Simulation summary

Au4 Zn1 (0001) surface (R3̄m), 11.4 Å thick layer by r²SCAN -> density of states within about 0.2 eV of the Fermi level 0.257 states/eV per atom
Au4 Cu5 Zn1 (010) surface (C2/m), 5.8 Å thick layer by GAM -> density of states within about 0.2 eV of the Fermi level 0.340 states/eV per atom
Al1 Hf4 P1 (100) surface (I422), 9.8 Å thick layer by LDA -> density of states within about 0.2 eV of the Fermi level 0.677 states/eV per atom
Cu1 Pt2 Ti1 (100) surface (I4/mmm), 7.8 Å thick layer by LDA -> density of states within about 0.2 eV of the Fermi level 1.058 states/eV per atom
Ba6 F2 N1 O3 (010) surface (C2/m), 17.6 Å thick layer by r2SCAN+D3(BJ)-ATM -> density of states within about 0.2 eV of the Fermi level 0.259 states/eV per atom
Ag2 Zr1 (100) surface (I4/mmm), 7.0 Å thick layer by r²SCAN -> density of states within about 0.2 eV of the Fermi level 0.937 states/eV per atom
Mn1 V4 W3 (110) surface (P4/mmm), 8.5 Å thick layer by GGA-PBEsol -> density of states within about 0.2 eV of the Fermi level 0.872 states/eV per atom
Nb5 V1 (100) surface (C2/m), 9.7 Å thick layer by HSE06 -> density of states within about 0.2 eV of the Fermi level 0.775 states/eV per atom